Simulation summary

formula; case; method; remark; H − H(separated reactants) at 298 K [kJ/mol]
post-reactive complex in the gas-phase abstraction reaction of O atoms with Ga(CH3)3 to give Ga(CH2)(CH3)2 and OH; on the triplet surface; PW6B95-D3(BJ)//ωB97X-D3(BJ); not checked against measurements; -158.4
product-side complex on the gas-phase ligand-exchange pathway from Nb(CH3)3Cl2 + Zn(C2H5)2 to Nb(C2H5)(CH3)2Cl2 + Zn(C2H5)(CH3); spin multiplicity 1; PBE0-D3(BJ)//ωB97X-D3(BJ); not checked against measurements; -29.7
intermediate of the gas-phase addition Mo((CH3)3CN)2(N(CH3)2)2 + BH3 → MoH(BH2NC(CH3)3)((CH3)3CN)(N(CH3)2)2; on the singlet surface, new bonds made with the old ones still present; PW6B95-D3(BJ)//ωB97X-D3(BJ); not checked against measurements; -152.2
reactant complex (RC) for MoBr4 + (CH3)2NNH2 → Mo(CH3N(CH3)NH)Br3 + HBr (protolysis, gas phase); on the triplet surface; PW6B95-D3(BJ)//ωB97X-D3(BJ); not checked against measurements; -96.7